DFT results

* amorphous In-Zn-O with In:Zn = 1:5, Zn atom (bonded to 4 O; 3.47 Å from the defect) at an O vacancy holding one H (charge +1; as H on metal; the missing O was bonded to 1 In and 3 Zn; nearest metals Zn at 2.1 Å, Zn at 2.2 Å, Zn at 2.4 Å, In at 2.4 Å and Zn at 3.1 Å): LAK on r2SCAN geometries (remark: such values missed their lab check; a learned potential made the glass) quadrupole coupling C_Q of ⁶⁷Zn -14.4 MHz
* amorphous Ga-Zn-O with Ga:Zn = 1:5, Zn atom (bonded to 4 O; 3.83 Å from the defect) at an O vacancy (charge +2; the missing O was bonded to 4 Zn; nearest metals Zn at 2.3 Å, Zn at 2.4 Å, Zn at 2.6 Å, Zn at 3.3 Å and Zn at 3.4 Å): r2SCAN meta-GGA (remark: such values missed their lab check; a learned potential made the glass) quadrupole coupling C_Q of ⁶⁷Zn -16.5 MHz, field-gradient asymmetry η 0.81